Simulation summary

According to r²SCAN+U, Bi4Cu3V2O14 (bismuth copper vanadium oxide) (P-1, triclinic) has a crystallographic density D_x of 7.25 g/cm3 and an energy above the convex hull of competing phases of -4 meV atom⁻¹. At the r²SCAN+rVV10 level, Li2ZrS3 (lithium zirconium sulfide) (C2/m, monoclinic) shows a net magnetic moment μ of 0.0 μB per atom.